Simulation summary

Crystal, Symmetry, Method, Net moment [μB/atom]
TaV2Al, Fm-3m, DFT (r2SCAN), 0.00
rhombohedral Ti₆Al₂₆O₄₃, R-3, DFT (r2SCAN), 0.00
rhombohedral BeB₁₂N₂, R-3m, r²SCAN+rVV10, 0.00
Zn2Cr7SbSe2S6, P-31m, DFT (r2SCAN), 1.50
W2Be, I4/mcm, DFT (r2SCAN), 0.00
rhombohedral La₂CBr, R-3m, r²SCAN+rVV10, 0.00
tetragonal ordered CuGa₀.₅Al₀.₅S₂, I-42m, DFT (PBEsol), 0.00
hexagonal Al₃Ir₂NiY₃, P-62m, DFT (r2SCAN), 0.00